Computed values

SrAu2Sn3 (C2/m) was studied in r2SCAN meta-GGA, where its 4d-projected local density of states at the Fermi level per eV per strontium atom equals 0.31, its 5d-projected local density of states at the Fermi level per eV per gold atom equals 0.072, its 5s-projected local density of states at the Fermi level per eV per tin atom equals 0.047 and its 5p-projected local density of states at the Fermi level per eV per tin atom equals 0.38.

InAuAg$_{2}$Mg$_{2}$Sc$_{2}$ (P$\bar{4}$m2, #115) was studied in r2SCAN meta-GGA, where its number of 3d electrons per scandium atom in filled states equals 2.0, its band center ε_3d − E$_{F}$ of occupied Sc states equals -1.82 eV, its number of 4d electrons per silver atom in filled states equals 9.8, its band center ε_4d − E$_{F}$ of occupied Ag states equals -5.25 eV, its number of 5d electrons per gold atom in filled states equals 9.7 and its band center ε_5d − E$_{F}$ of occupied Au states equals -5.02 eV.

Ca6Te5Se (C2/m) was studied in r2SCAN+rVV10, where its hole effective mass at 3° from [101] equals 0.60 m0 and its effective mass of holes in the plane normal to that direction equals 0.64 m0.

Within r2SCAN meta-GGA, CoMn (Pm$\bar{3}$m, #221) is found to have an incompressibility of 206 GPa.

C12H18Cl2N2O2 (P-1) was studied in r2SCAN+rVV10, where its incompressibility equals 14 GPa.

Sc$_{3}$Ge$_{2}$ (R$\bar{3}$, #148) was studied in r2SCAN meta-GGA, where its mean atoms-in-molecules (AIM) charge on Sc equals 1.44 e and its mean atoms-in-molecules (AIM) charge on Ge equals -2.15 e.

Within r2SCAN meta-GGA, PtBiBa$_{2}$O$_{6}$ (Fm$\bar{3}$m, #225) is found to have a total magnetic moment per atom of 0.06 μB/atom.

Within r2SCAN+rVV10, Ga$_{6}$Cs$_{2}$Ge$_{3}$S$_{14}$ (P$\bar{3}$m1, #164) is found to have a Ge–S nearest-neighbor distance of 2.22 Å, a Ga–S nearest-neighbor distance of 2.28 Å and a Cs–S nearest-neighbor distance of 3.66 Å.

Within r2SCAN+U, La3CeO4Cl4 (Pmm2) is found to have a total magnetic moment per atom of 0.08 μB/atom.

Within r2SCAN meta-GGA, Pd8GeTe2 (C2/m) is found to have a Ge-site V$_{zz}$ of 6.33 ×10²¹ V/m², an asymmetry parameter η of the Ge EFG tensor of 0.71, a magnitude of e²qQ/h at the Ge site of 30.0 MHz, a Ge NQR frequency ν$_{NQR}$ (highest line) of 4.79 MHz, a Te-site V$_{zz}$ of 5.48 ×10²¹ V/m² and an asymmetry parameter η of the Te EFG tensor of 0.77.

Within r2SCAN meta-GGA, Zn$_{2}$CoTi (Pmmn, #59) is found to have a heat of formation of -0.20 eV/atom.

Within r2SCAN meta-GGA, RhW$_{3}$Ta$_{4}$ (Pmmm, #47) is found to have an imaginary part of the interband dielectric function at 3 eV of 16 and an imaginary part of the interband dielectric function at 5 eV of 17.